DFT results

[r2SCAN + SOC] SrCaZnAs₂ (#36), positive charge carriers (holes) (remark: The undoped crystal's own electrons and holes change the coefficient by 10 μV/K or more up to 10¹⁸ per cm³ at 900 K, and the second set's often at heavier doping and lower temperature too. Those values hang on the gap, and on giving electrons and holes the same relaxation time. r2SCAN usually makes a gap too narrow. HSE06 gives these bands a gap of 1.24 eV): Seebeck coefficient at 300 K (doping 1e+18 per cm³) = 406 μV/K, Seebeck coefficient at 300 K (doping 1e+19 per cm³) = 221 μV/K, Seebeck coefficient at 300 K (doping 1e+20 per cm³) = 96 μV/K, Seebeck coefficient at 300 K (doping 1e+21 per cm³) = 36 μV/K
[HSE06 + SOC] Ag₃PS₄ (#31), positive charge carriers (holes): Seebeck coefficient at 300 K (doping 1e+18 per cm³) = 510 μV/K, Seebeck coefficient at 300 K (doping 1e+19 per cm³) = 314 μV/K, Seebeck coefficient at 300 K (doping 1e+20 per cm³) = 139 μV/K, Seebeck coefficient at 300 K (doping 1e+21 per cm³) = 43 μV/K